Simulation summary

(101)-oriented alpha-cristobalite SiO2 with 4.9 Q3 Si-OH surface sites per nm², band of the antisymmetric N-C stretch of CH3 bonded to N (mixed with the rock of CH3 bonded to N; 3 modes per cell) at the reacting site after the step O-H* + Mo(NMe2)4 → O-Mo(NMe2)3* + HNMe2, slab model with a cell area of 1.6 nm² by r2SCAN+rVV10 (remark: not checked against measurements; the product may have lower forms) -> IR band intensity per simulation cell (electric field along the surface normal) 13 km/mol
the reaction HfH(cyclo[CCHCHCHCH])(NH)Cl* → HfH(cyclo[CCHCHCHCH])Cl* + NH* on Hf/N-terminated HfN(100) by harmonic transition-state theory on r2SCAN+rVV10//rev-vdW-DF2 (remark: the same calculation in rev-vdW-DF2 missed its lab check on barriers) -> log₁₀ of the forward rate constant kf (s⁻¹) at 200 °C -5.3, log₁₀ of the forward rate constant kf (s⁻¹) at 300 °C -2.1, log₁₀ of the forward rate constant kf (s⁻¹) at 400 °C 0.2, log10 of the reverse rate constant in s⁻¹ at 300 °C, per site at unit coverages 9.5